compound	space group	system	functional	formation energy [eV]
orthorhombic ordered Ba0.5Ca0.5Ga2O4	Imm2	neutral missing O atom (v_O), O-rich	HSE06 hybrid DFT	4.01
tetragonal MgPt5Sb	P4/mmm	neutral missing Pt atom (v_Pt), Pt-rich	r2SCAN meta-GGA	1.29
Ca2Ti3O8	C2/m	neutral O vacancy, O-rich	r2SCAN meta-GGA	6.00
monoclinic YSb3Te6	P21/m	neutral missing Te atom (v_Te), Te-rich	r2SCAN+rVV10	1.16
La3Zr5N8	R-3m	neutral N vacancy, N-rich	r2SCAN meta-GGA	3.59
orthorhombic Rb2NiAs2	Cmcm	neutral missing Ni atom (v_Ni), Ni-rich	r2SCAN meta-GGA	0.86
monoclinic Ba2Ag2HfSe5	C2/m	neutral missing Hf atom (v_Hf), Hf-rich	r2SCAN+rVV10	6.02
rhombohedral Sc3Hf5N8	R-3m	neutral missing N atom (v_N), N-rich	r2SCAN meta-GGA	4.08